{"formula": "CaTa2O6 (010)", "sg": "C2/m, monoclinic", "case": "d_slab = 7.6 Å", "xc": "PBEsol", "valence band maximum below the vacuum level [eV]": 6.5}
{"formula": "Zr4CuC2N (11-20)", "sg": "R-3m, rhombohedral", "case": "d_slab = 6.6 Å", "xc": "LDA", "E_vac − E_F [eV]": 3.3}
{"formula": "InCrO3 (100)", "sg": "Pnma, orthorhombic", "case": "d_slab = 10.7 Å", "xc": "vdW-DF2", "remark": "not the ground state", "valence band maximum below the vacuum level [eV]": 5.2}
{"formula": "SrRhGa3 (100)", "sg": "I4mm, tetragonal", "case": "d_slab = 8.7 Å", "xc": "rev-vdW-DF2", "E_vac − E_F [eV]": 3.5}